Simulation summary

compound	space group	system	theory	result
m-hafnium oxide	-	Ba_{Hf}–H_{i} complex	DFT (r2SCAN)	metastable (0/-) acceptor level above the valence band 0.71 eV; metastable (2-/3-) triple acceptor level above the valence band 2.29 eV
monoclinic ZrO2	P21/c	interstitial H	hybrid DFT (HSE06)	metastable (+/0) donor level above the valence band 5.01 eV; metastable (+/0) donor level below the conduction band 0.20 eV; metastable (0/-) acceptor level above the valence band 2.99 eV; metastable (0/-) acceptor level below the conduction band 2.22 eV